Computed values

missing O atom with H added, near the boundary of amorphous ZrO₂ on amorphous Al₂O₃, 5.2 Å deep in a-Al₂O₃, measured from interface 1; TASK (remark: one site in one model; one charge is only metastable; includes a wider rearrangement of the stack; the same calculation in HSE06 missed its lab check); +1/0 CTL referenced to the VBM of amorphous ZrO₂ 4.72 eV
missing O atom with N added, near the boundary of amorphous ZrO₂ on amorphous SiO₂, 1.2 Å deep in a-ZrO₂, measured from interface 1; r²SCAN (remark: one site in one model; the defect moves or rebonds away from this site; includes a wider rearrangement of the stack; an unsure charge correction; the same calculation in HSE06 missed its lab check); +5/+4 CTL referenced to the VBM of amorphous ZrO₂ 1.16 eV; +4/-1 CTL referenced to the VBM of amorphous ZrO₂ 1.70 eV